Task: estimate the r²SCAN+U result for Al2V2O7 in C2/c (at 600 K).
Answer: lattice thermal conductivity κ$_L$ 3.0 W/(m K), lattice thermal conductivity κ$_{pure}$ of isotopically pure material 3.0 W/(m K), phonon thermal conductivity for a grain size of 100 nm 2.8 W/(m K), lattice thermal diffusivity 0.92 mm²/s, heat capacity at constant volume (C$_v$) 3.26 MJ/(m³ K) and heat-capacity-weighted anharmonic linewidth-to-frequency ratio in percent 5.5

Q: What does r2SCAN meta-GGA give for monoclinic Ga1 O3 Y1 in C2/c, No. 15 (for T = 300 K)?
A: The κ$_L$ along a is 5.6 W/(m K), the b-direction phonon thermal conductivity k$_{ph}$ is 4.6 W/(m K) and the lattice thermal conductivity along the c axis is 7.0 W/(m K).

Q: What does r²SCAN+rVV10 give for monoclinic As1 Ge1 Se1 in C2/m, No. 12 (for T = 600 K)?
A: The κ$_L$ along a is 0.71 W/(m K), the b-direction phonon thermal conductivity k$_{ph}$ is 6.9 W/(m K) and the lattice thermal conductivity along the c axis is 2.4 W/(m K).

Task: estimate the r2SCAN meta-GGA result for rhombohedral Mn1 Se5 Zn4 in R3m, No. 160 (for T = 300 K).
Answer: κ$_L$ along a 13 W/(m K), b-direction phonon thermal conductivity k$_{ph}$ 13 W/(m K) and lattice thermal conductivity along the c axis 9.4 W/(m K)

Task: estimate the r2SCAN meta-GGA result for cubic Mg6 O8 Zr1 in Fm$\bar{3}$m, No. 225 (for T = 600 K).
Answer: lattice thermal conductivity κ$_L$ 4.3 W/(m K), lattice thermal conductivity κ$_{pure}$ of isotopically pure material 4.3 W/(m K), phonon thermal conductivity for a grain size of 100 nm 3.5 W/(m K), lattice thermal diffusivity 1.2 mm²/s, heat capacity at constant volume (C$_v$) 3.66 MJ/(m³ K) and heat-capacity-weighted anharmonic linewidth-to-frequency ratio in percent 6.3

Task: estimate the r2SCAN meta-GGA result for C40 niobium disilicide in P6$_2$22, No. 180 (for T = 600 K) (remark: metallic, and in good metals electrons carry most of the heat; by r2SCAN, their part is 24 W/(m K) at 300 K; the lattice part leaves out scattering by electrons, so may be too high).
Answer: lattice thermal conductivity κ$_L$ 11 W/(m K), lattice thermal conductivity κ$_{pure}$ of isotopically pure material 11 W/(m K), phonon thermal conductivity for a grain size of 100 nm 7.5 W/(m K), lattice thermal diffusivity 4.0 mm²/s, heat capacity at constant volume (C$_v$) 2.74 MJ/(m³ K) and heat-capacity-weighted anharmonic linewidth-to-frequency ratio in percent 0.67

Q: What does r²SCAN+rVV10 give for monoclinic Cs2 S3 Sn1 in C2/m, No. 12 (for T = 300 K)?
A: The lattice thermal conductivity κ$_L$ is 0.50 W/(m K), the lattice thermal conductivity κ$_{pure}$ of isotopically pure material is 0.51 W/(m K), the phonon thermal conductivity for a grain size of 100 nm is 0.46 W/(m K), the lattice thermal diffusivity is 0.46 mm²/s, the heat capacity at constant volume (C$_v$) is 1.09 MJ/(m³ K) and the heat-capacity-weighted anharmonic linewidth-to-frequency ratio in percent is 7.1.

Task: estimate the r2SCAN meta-GGA result for trigonal Ag2 S6 Sc2 Zr1 in P$\bar{3}$1m, No. 162 (for T = 300 K).
Answer: lattice thermal conductivity κ$_L$ 0.94 W/(m K), lattice thermal conductivity κ$_{pure}$ of isotopically pure material 0.95 W/(m K), phonon thermal conductivity for a grain size of 100 nm 0.90 W/(m K), lattice thermal diffusivity 0.51 mm²/s, heat capacity at constant volume (C$_v$) 1.85 MJ/(m³ K) and heat-capacity-weighted anharmonic linewidth-to-frequency ratio in percent 7.1

Q: What does r²SCAN+rVV10 give for orthorhombic Al2 Ba3 P4 in Pnma, No. 62 (for T = 600 K)?
A: The lattice thermal conductivity κ$_L$ is 1.0 W/(m K), the lattice thermal conductivity κ$_{pure}$ of isotopically pure material is 1.0 W/(m K), the phonon thermal conductivity for a grain size of 100 nm is 0.78 W/(m K), the lattice thermal diffusivity is 0.67 mm²/s, the heat capacity at constant volume (C$_v$) is 1.50 MJ/(m³ K) and the heat-capacity-weighted anharmonic linewidth-to-frequency ratio in percent is 4.2.

Task: estimate the r2SCAN meta-GGA result for Co3InSnS2 in R-3m (at 600 K).
Answer: κ$_L$ along a 3.0 W/(m K), b-direction phonon thermal conductivity k$_{ph}$ 3.0 W/(m K) and lattice thermal conductivity along the c axis 1.7 W/(m K)

Q: What does r2SCAN meta-GGA give for scheelite-type calcium selenate (for T = 600 K)?
A: The κ$_L$ along a is 2.5 W/(m K), the b-direction phonon thermal conductivity k$_{ph}$ is 2.5 W/(m K) and the lattice thermal conductivity along the c axis is 1.9 W/(m K).

Task: estimate the r2SCAN meta-GGA result for orthorhombic SiS$_2$ (silicon disulfide) in Pna2$_1$, No. 33 (for T = 600 K).
Answer: κ$_L$ along a 3.2 W/(m K), b-direction phonon thermal conductivity k$_{ph}$ 2.6 W/(m K) and lattice thermal conductivity along the c axis 3.9 W/(m K)

Q: What does r2SCAN meta-GGA give for ZnO2 in Pa-3 (at 600 K)?
A: The lattice thermal conductivity κ$_L$ is 6.0 W/(m K), the lattice thermal conductivity κ$_{pure}$ of isotopically pure material is 6.0 W/(m K), the phonon thermal conductivity for a grain size of 100 nm is 4.4 W/(m K), the lattice thermal diffusivity is 1.5 mm²/s, the heat capacity at constant volume (C$_v$) is 3.98 MJ/(m³ K) and the heat-capacity-weighted anharmonic linewidth-to-frequency ratio in percent is 6.8.

Task: estimate the r2SCAN meta-GGA result for calcite-type aluminum orthoborate in R$\bar{3}$c, No. 167 (for T = 600 K).
Answer: κ$_L$ along a 20 W/(m K), b-direction phonon thermal conductivity k$_{ph}$ 20 W/(m K) and lattice thermal conductivity along the c axis 18 W/(m K)

Q: What does r²SCAN+U give for CoCO3 in Pnma (at 300 K)?
A: The lattice thermal conductivity κ$_L$ is 6.6 W/(m K), the lattice thermal conductivity κ$_{pure}$ of isotopically pure material is 6.6 W/(m K), the phonon thermal conductivity for a grain size of 100 nm is 5.0 W/(m K), the lattice thermal diffusivity is 2.5 mm²/s, the heat capacity at constant volume (C$_v$) is 2.66 MJ/(m³ K) and the heat-capacity-weighted anharmonic linewidth-to-frequency ratio in percent is 1.8.

Task: estimate the r2SCAN meta-GGA result for orthorhombic La$_2$TeO$_6$ (lanthanum orthotellurate) in P2$_1$2$_1$2$_1$, No. 19 (for T = 600 K).
Answer: κ$_L$ along a 1.8 W/(m K), b-direction phonon thermal conductivity k$_{ph}$ 1.7 W/(m K) and lattice thermal conductivity along the c axis 1.6 W/(m K)